Computed values

Within HSE06, Al2SnF8 (P2/c) is found to have a computed lowest direct bandgap of 6.28 eV.
Within r2SCAN, the (210) surface of Nd3Os4Ge13 (Pm-3n) is found to have a γ_surf of 1.1 J/m^2.
Within r2SCAN, CaBiReO6 (P21) is found to have a computed energy gap of 2.5 eV.
CdAl2SnN4 (Pc) was studied in r2SCAN+rVV10, where its enthalpy of formation equals -0.8 eV/atom.
Within DD-RSH-CAM with spin-orbit coupling, ordered CaMg0.5Cd0.5S2 (#123) is found to have a computed Eg^dir − Eg (DD-RSH-CAM) of 0.28 eV.
The (02-21) surface of Ca2AlSbO6 (R-3) was studied in r2SCAN (remark: may be polar), where its γ_surf equals 1.5 J/m^2.
GdSr3B3N6 (#166) was studied in r2SCAN (remark: the magnetic order is undecided), where its highest magnetic moment on any atom equals 6.89 μ_B, its μ_0M_s equals 0.38 T and its energetic preference for ferromagnetism over the lowest-lying alternative ordering equals 0.0 meV per magnetic atom.
Within RPA, on RPBE's structures, the (001) surface of Ru4Ga3Ge (Pmmm) is found to have a ΔE_ads of CO at the RPA level of -1.77 eV.
SnGa8O12F4 (#12) was studied in rev-vdW-DF2, where its computed energy gap equals 2.3 eV.
Ba3Si6O9N4 (#143) was studied in r2SCAN, where its G-modulus equals 57 GPa and its Young's modulus (Y) equals 143 GPa.
Pb2TeI2 (#166) was studied in rev-vdW-DF2, where its volume per atom equals 39 A^3/atom.
Within r2SCAN, Hf11PdO24 (#1) is found to have a magnetic moment of 0.0 μ_B/atom.
AlCuTeS (#26) was studied in DD-RSH-CAM with spin-orbit coupling, where its computed Eg^dir − Eg (DD-RSH-CAM) equals 0.00 eV.
Within r2SCAN+rVV10, ScY7O12 (#15) is found to have a G-modulus of 67 GPa and a Young's modulus (Y) of 176 GPa.
A neutral Ga vacancy in Lu2AgGa (Fm-3m) (Ga-rich) was studied in r2SCAN, where its formation enthalpy equals 2.5 eV.
Within r2SCAN, RhNi4(121) surface (#87) is found to have a γ_surf of 2.1 J/m^2.
ordered Zn2Ga0.5Al0.5AsSe2 (#25) was studied in r2SCAN, where its density ρ equals 5.00 g/cm^3, its decomposition energy (negative if stable) equals 24 meV atom⁻¹ and its cohesive energy Ec equals 3.07 eV/atom.
CdCa3O4 (#65) was studied in r2SCAN+rVV10, where its G-modulus equals 73 GPa and its Young's modulus (Y) equals 185 GPa.
wolframite-type gallium orthotantalate(010) surface was studied in r2SCAN, where its VBM depth below vacuum equals 7.6 eV.
VAl38N39 (#157) was studied in r2SCAN, where its density ρ equals 3.30 g/cm^3, its decomposition energy (negative if stable) equals 38 meV atom⁻¹ and its cohesive energy Ec equals 5.79 eV/atom.
HfCsAsS (#11) was studied in r2SCAN, where its enthalpy of formation equals -1.3 eV/atom.
RhNiTbAs2(112) surface (#129) was studied in RPBE (remark: on (112), C next to Rh and Tb, O to Ni and Tb), where its RPBE energy barrier for dissociative chemisorption of CO2(g) equals 0.55 eV, its dissociation barrier of adsorbed CO2 (RPBE) equals 1.03 eV and its RPBE transition-state energy for CO2 dissociation equals 0.55 eV.
Sc6Cs3O4N4 (#11) was studied in r2SCAN+rVV10, where its volume per atom equals 25 A^3/atom.
Sr7O17As4 (#166) was studied in r2SCAN, where its magnetic moment equals 0.0 μ_B/atom.
Within r2SCAN+U, TaVO4 (I41md) is found to have a G-modulus of 105 GPa and a Young's modulus (Y) of 274 GPa.
X2-scandium monosilicate was studied in r2SCAN, where its volume per atom equals 12 A^3/atom.
Within HSE06, Ir2Si3S3 (R-3) is found to have a computed lowest direct bandgap of 2.13 eV.
Within r2SCAN, NaSc5Ir4Au2 (P4/mmm) is found to have a density ρ of 11.02 g/cm^3, a decomposition energy (negative if stable) of 15 meV atom⁻¹, a cohesive energy Ec of 5.66 eV/atom and a DOS(EF) of 0.23 per eV per atom.
Within an optimally tuned hybrid (PBE-based), dibarium titanate (Ba2TiO4) (#139) is found to have a tuned fraction of short-range exact exchange of 20.8 % and a Wannier spread Ω of the orbital used for tuning of 1.71 Å².
LiTlBa2Mg4W2O24P4 (#146) was studied in r2SCAN+rVV10, where its density ρ equals 5.10 g/cm^3 and its cohesive energy Ec equals 5.69 eV/atom.
AuK3 (#63) (orbitals: Au K) was studied in r2SCAN+rVV10, where its computed isolated monolayer bandgap equals 0.00 eV.
dipotassium tetrafluoroberyllate (K2BeF4) (#62) was studied in HSE06, where its computed lowest direct bandgap equals 9.45 eV.